Crystal, Symmetry, Theory, Result
Ta5 V1 W6, "Immm, orthorhombic", r2SCAN, V–W nearest-neighbor distance 2.74 angstrom; Ta–W nearest-neighbor distance 2.75 angstrom
La6Pt3Te, P21/m, r2SCAN, La–Pt nearest-neighbor distance 2.87 angstrom; La–Te nearest-neighbor distance 3.37 angstrom
Cu1 Ru1 Zn2, "P4/mmm, tetragonal", r2SCAN, Cu–Zn nearest-neighbor distance 2.57 angstrom; Ru–Zn nearest-neighbor distance 2.57 angstrom
LaPuBr5, P21/m, r2SCAN+rVV10, La–Br nearest-neighbor distance 2.98 angstrom; Pu–Br nearest-neighbor distance 3.01 angstrom
La4P3, I-43d, r2SCAN+rVV10, La–P nearest-neighbor distance 2.96 angstrom
Ba2MgWN4, Pmmn, r2SCAN, W–N nearest-neighbor distance 1.86 angstrom; Mg–N nearest-neighbor distance 2.07 angstrom; Ba–N nearest-neighbor distance 2.69 angstrom
Ir1 Ni1 Ta1 Zn1, "F-43m, cubic", r2SCAN, Ni–Zn nearest-neighbor distance 2.64 angstrom; Ta–Ir nearest-neighbor distance 2.64 angstrom; Ta–Ni nearest-neighbor distance 2.64 angstrom
Ce3 Li5 S8, "R-3m, rhombohedral", r2SCAN, Li–S nearest-neighbor distance 2.71 angstrom; Ce–S nearest-neighbor distance 2.73 angstrom
RbSi3As3, Pbam, r2SCAN+rVV10, Si–As nearest-neighbor distance 2.33 angstrom; dNN(Si–Si) 2.33 angstrom; Rb–As nearest-neighbor distance 3.53 angstrom
Ge7 Ti10, "P-31m, trigonal", r2SCAN, Ti–Ge nearest-neighbor distance 2.47 angstrom; dNN(Ti–Ti) 2.66 angstrom
In1 Sn1 Sr2, "P2_1/m, monoclinic", r2SCAN, In–Sn nearest-neighbor distance 2.96 angstrom; Sr–Sn nearest-neighbor distance 3.48 angstrom
Y4BiSeS2, P2/m, r2SCAN, Y–S nearest-neighbor distance 2.74 angstrom; Y–Se nearest-neighbor distance 2.98 angstrom; Y–Bi nearest-neighbor distance 3.05 angstrom
Cs2SiTe2Se, C2/m, r2SCAN+rVV10, Si–Se nearest-neighbor distance 2.36 angstrom; Si–Te nearest-neighbor distance 2.45 angstrom; Cs–Te nearest-neighbor distance 3.72 angstrom
C18H28N2O9, "C2, monoclinic", r2SCAN+rVV10, H–O nearest-neighbor distance 0.97 angstrom; H–N nearest-neighbor distance 1.03 angstrom; C–H nearest-neighbor distance 1.08 angstrom; C–O nearest-neighbor distance 1.25 angstrom; dNN(C–C) 1.39 angstrom
La1 Rb3 S6 U2, "C2/m, monoclinic", r2SCAN+rVV10, U–S nearest-neighbor distance 2.84 angstrom; La–S nearest-neighbor distance 2.91 angstrom; Rb–S nearest-neighbor distance 3.31 angstrom
Al3 Fe8 Sc1, "P3m1, trigonal", r2SCAN, dNN(Fe–Fe) 2.35 angstrom; Fe–Al nearest-neighbor distance 2.72 angstrom; Sc–Fe nearest-neighbor distance 2.84 angstrom